wurtzite AlN, Li–Hf defect pair (Li_Al–Hf_Al), charge 0, spin 1/2, about C1 symmetry, nucleus: N with 4 Al at 1.88 to 1.90 Å, 2.91 Å from the atom with the most spin | r2SCAN on HSE06 geometries (remark: in a test radical the isotropic part was over 25% off the all-electron value) | ¹⁴N Fermi contact hyperfine constant: 3.72 MHz | nitrogen-14 anisotropic hyperfine parameter (A∥ − a)/2: 2.44 MHz
beta-Si3N4 (P63/m), Si-site Pd, charge -3, spin 1/2, about C1 symmetry, nucleus: N with 3 Si at 1.72 to 1.77 Å, 4.73 Å from the atom with the most spin | DD-PBE0 on HSE06 geometries | ¹⁴N Fermi contact hyperfine constant: 3.96 MHz | nitrogen-14 anisotropic hyperfine parameter (A∥ − a)/2: 0.53 MHz | ¹⁴N nuclear quadrupole coupling constant: -2.36 MHz | net unpaired spin inside the atomic Voronoi polyhedron: 0.011 electrons
alpha-GaN, S–Mn defect pair (S_N–Mn_Ga), charge 0, spin 5/2, about Cs symmetry, nucleus: N with 3 Ga at 1.91 Å and 1 Mn at 2.03 Å, 2.03 Å from the atom with the most spin | hybrid DFT (HSE06) | ¹⁴N Fermi contact hyperfine constant: 0.49 MHz | nitrogen-14 anisotropic hyperfine parameter (A∥ − a)/2: 0.23 MHz | ¹⁴N nuclear quadrupole coupling constant: -1.69 MHz | ηQ: 0.07 | net unpaired spin inside the atomic Voronoi polyhedron: 0.069 electrons | atomic s spin population ρs (PAW sphere): 0.001 electrons
c-BN, vacancy–O defect pair (V_B–O_N), charge +1, spin 3/2, about C3v symmetry, nucleus: N with 4 B at 1.57 Å, 2.41 Å from the atom with the most spin, mean of 3 alike | r2SCAN on HSE06 geometries (remark: a state with opposed spins is lower; not HSE06's ground state; in a test radical the isotropic part was over 25% off the all-electron value) | ¹⁴N Fermi contact hyperfine constant: 3.21 MHz | nitrogen-14 anisotropic hyperfine parameter (A∥ − a)/2: 1.32 MHz
sinoite (Si2N2O), F–Al defect pair (F_O–Al_Si), charge -1, spin 1/2, about C1 symmetry, nucleus: N with 3 Si at 1.72 to 1.75 Å, 1.75 Å from the atom with the most spin | DD-PBE0 on HSE06 geometries (remark: this charge is never the stable one) | ¹⁴N Fermi contact hyperfine constant: 8.49 MHz | nitrogen-14 anisotropic hyperfine parameter (A∥ − a)/2: 1.10 MHz | ¹⁴N nuclear quadrupole coupling constant: -2.41 MHz | net unpaired spin inside the atomic Voronoi polyhedron: 0.022 electrons